Ag2SiAs2 (space group #122), (110) slab, t_film = 14.4 Å
functional: sX-LDA
electron affinity: 4.13 eV

ordered Cd0.25Hg0.75Te (space group #160), (11-20) slab, t_film = 4.6 Å
functional: HSE
electron affinity: 3.42 eV

PtTeCl2, neutral tellurium monovacancy (V_Te) in a sheet, simulation box of 32 atoms
functional: WC
electron affinity: 5.03 eV

BeZn2Te3 (beryllium zinc telluride), thin (100)-oriented layer, ~8 Å thick ({110} of the parent cubic lattice), outermost Te replaced by O
functional: GGA-PBEsol
electron affinity: 5.02 eV